Calculated properties

| Compound | Case | Theory | Remark | Result |
|---|---|---|---|---|
| AlHCl2(a) → AlHCl(a) + Cl(a) on the Co(0001) facet | - | rev-vdW-DF2 | this method puts whole depositions too far uphill; a bond is so stretched that an adsorbate may be little more than its pieces | reaction energy relative to isolated adsorbed species, without coadsorbate interactions -0.03 eV |
| bare TiN(100) | reaction Hf(NEtMe)4 → C12H31HfN4* + H* (by C-H scission, with the H going to the surface's N; Hf(NEtMe)4 = tetrakis(ethylmethylamido)hafnium), 1.16 nm² cell | r2SCAN+rVV10 | not checked against measurements | reaction energy before product desorption, relative to the separated reactants -1.78 eV |